DFT results

Crystal  Space group  Case  Theory  Remark  Result
Al(acac)I2 adsorbed on Al/Cu-terminated η2-CuAl(001) (axes b < c < a)  -  acac: acetylacetonate  detailed balance with unit sticking on optB88-vdW//rev-vdW-DF2  the same calculation in rev-vdW-DF2 missed its lab check on binding energies; some starts fell apart, so it may be short-lived  log10 of the desorption rate constant in s⁻¹ at 200 °C -7.3; log10 of the desorption rate constant in s⁻¹ at 300 °C -2.5; log10 of the desorption rate constant in s⁻¹ at 400 °C 0.8
amorphous In-Ga-O with In:Ga = 1:1  -  O vacancy holding one H (charge 0; as H on metal; the missing O was bonded to 1 In and 2 Ga; nearest metals Ga at 2.0 Å, Ga at 2.3 Å, In at 2.4 Å, In at 2.7 Å and In at 3.5 Å)  r2SCAN  not checked against measurements; a learned potential made the glass; this form is never the stable one in HSE06  second-moment width √M2 of the full In, Ga and H ESR hyperfine envelope 287.5 mT; standard deviation σ of the entire In, Ga and H hyperfine pattern in ESR after removing the nucleus with the largest contribution 28.0 mT; fractional spin participation ratio in a supercell of approximately 180 atoms 0.043
amorphous HfO₂ film on amorphous Al₂O₃  -  O atom (bonded to 3 Hf at 2.03 to 2.18 Å; 3.8 Å from the defect's centre; 3.9 Å into the amorphous HfO2 from the interface) at an O vacancy (charge -2; 0.5 Å into the amorphous HfO2 from the interface) in a stack  PBEsol ΔSCF on HSE06 geometries  atoms' shifts narrowly missed their lab check; one small model of the interface; includes a wider rearrangement of the stack  ΔBE (O 1s, same atom, with defect minus without) -0.77 eV; O 1s chemical shift due to initial-state effects, relative to the same atom in the defect-free system -0.45 eV; O 1s chemical shift due to final-state effects, relative to the same atom in the defect-free system -0.32 eV
reaction RuO(PhEt)* → Ru(PhEt)* + O* on Ru(10-15)  -  PhEt: ethylbenzene  harmonic transition-state theory on r²SCAN+rVV10//rev-vdW-DF2  the same calculation in rev-vdW-DF2 missed its lab check on barriers; an adsorbate's ring lies on the surface, and has nearly left its metal; the barrier may be too low, as DFT didn't follow the whole path  base-10 logarithm of the per-site reverse rate constant in s⁻¹ at 300 °C and unit coverages 5.1
pristine C54 TiSi₂(001)  -  Si atom (bonded to 2 Si and 2 Ti of the surface) of reacted SiCl2 (split into Si (on Si and Ti) and 2 × Cl (on Ti)), coverage 0.64 per nm²  r²SCAN ΔSCF on r²SCAN+rVV10 geometries  its lab check passed, but had no case like this; the thin slab distorts; the surface is metastable, as it has a lower form; other products may be lower  EB(Si 2p3/2) (EF = 0, calibrated to one experimental line) 98.22 eV; Si 2p3/2 CLS relative to the substrate component -0.75 eV; Si 2p3/2 initial-state shift vs. the substrate line -0.72 eV; final-state (screening) contribution to the Si 2p3/2 binding energy shift from the substrate line -0.03 eV
anatase TiO₂(001) hydroxylated to 4.7 terminal OH groups/nm²  -  C atom (in C4H10AlO; bonded to 3 H and Al) of the adsorbed product of the step O-H* + AlMe2(OiPr) → O-AlMe(OiPr)* + CH4, coverage 0.78 per nm²  r²SCAN+rVV10  the real surface's full reconstruction is left out; the product may have lower forms  C-H bond distance 1.09 angstrom; C-Al bond distance 1.94 angstrom; vertical offset Δz from the highest non-H atom of the pre-adsorption surface 2.6 angstrom
cation-codoped polar orthorhombic Hf₀.₅Zr₀.₅O₂ containing Ge (3.12% of cation sites) and Ce (3.12% of cation sites)  -  stress-free, one quasi-random Hf15Zr15GeCeO64 cell  r²SCAN+rVV10  not checked against measurements  a lattice parameter 5.268 angstrom; b lattice parameter 5.042 angstrom; c-axis lattice parameter 5.072 angstrom
4H-SiC  P63mc  vacancy of Si next to interstitial H, on the hexagonal site of Si, net spin 2 μB at charge -1 and 1 μB at charge -2, in a metastable form at charge -2  r2SCAN  the spin is unsure; from an extrapolated curve; such barriers missed their lab check, and real ones can be far lower  classical barrier for electron capture at charge state -1 (configuration-coordinate diagram) 0.16 eV
diffusion of the pair of substitutional Sb and a vacancy on Si sites along the (114)[1-10] symmetric tilt grain boundary in C11b WSi2  -  -  RPBE  not checked against measurements  energy barrier to migration along [1-10] 2.81 eV; energy barrier to migration along [22-1] 3.53 eV; minimum migration barrier over directions, relative to the bulk value 1.83 eV; migration barrier in the easiest direction minus the bulk's, plus the segregation energy -0.88 eV
diffusion of the pair of substitutional Cu and a vacancy on Al sites along the Σ11 (113)[1-10] symmetric tilt grain boundary in L12 Al3Sc  -  -  PBEsol  not checked against measurements  energy of the defect at the boundary minus that of the same defect in bulk Al₃Sc 0.11 eV
α-cristobalite SiO₂(101) surface with 4.9 single silanol groups per nm²  -  band of the C-C stretch of CH3 bonded to C (one mode per cell) at the reacting site after the step O-SiMe3* + AlMe2(OiPr) → O-AlMe(OiPr)* + SiMe4 (earlier: SiMe3(NMe2) binds at O-H and loses NMe2 as HNMe2), 1.6 nm² cell  PBEsol  not checked against measurements; the product may have lower forms; rough, from few k-points  in-plane IR intensity per cell (x + y) 73 km/mol
reaction CoCp(CO)2* → Co(CO)2* + (Cp)* on Si-terminated CoSi2(111) precovered with 5.4 CH3 per nm²  -  1.49 nm² cell  rev-vdW-DF2  this method missed its lab check on clean surfaces' barriers; the surface itself rearranges; DFT didn't follow the whole path  forward activation barrier from the adsorbed reactant 0.30 eV; saddle-point energy with respect to the gaseous reactant -0.90 eV
amorphous 3:2:1 indium-gallium-zinc oxide  -  Ga atom (neighbours O at 1.84, 1.87, 1.87 and 1.92 Å; nearest metal In at 3.17 Å; 2.46 Å from the defect) at interstitial H (charge +1; as a hydroxyl; nearest metals Zn at 2.4 Å, Ga at 2.5 Å, Zn at 2.5 Å, In at 2.9 Å and In at 3.1 Å)  LAK on r²SCAN geometries  such values missed their lab check; a learned potential made the glass  C_Q(⁷¹Ga) 14.8 MHz; asymmetry parameter η of the electric field gradient tensor 0.49
ZrS₂ monolayer on a polar CuGaP₂Se₆ monolayer  -  √3×√3 on 1×1 cells, rotated by 30°, the polar layer strained to fit, the polar layer's dipole towards ZrS2, which lies on its side with the Cu  HSE06 on r²SCAN+rVV10 geometries  not checked against measurements  calculated band-gap energy 1.06 eV
monoclinic HfO₂  P2₁/c  complex of a tungsten dopant on a hafnium site and an oxygen monovacancy (W_Hf–V_O), charge 0, spin 1, on the O site with 4 Hf at a mean 2.20 Å, about C1 symmetry, nucleus: Hf with 7 O at 2.04 to 2.27 Å, 3.33 Å from the atom with the most spin  HSE06  -  spin-up minus spin-down electron count in the atom's Voronoi cell 0.003 electrons; atomic d spin population ρd (PAW sphere) 0.002 electrons
adjacent substitutional niobium (on the molybdenum site) and fluorine (on the sulfur site) in free-standing monolayer 2H-MoS₂  -  -  dielectric-dependent range-separated hybrid r²SCAN  a charge is only barely stable; such values missed their lab check  (+/0) donor level above the valence band 0.11 eV; (+/0) donor level below the conduction band 2.64 eV; defect level ε(+1/0) with respect to the vacuum level -6.54 eV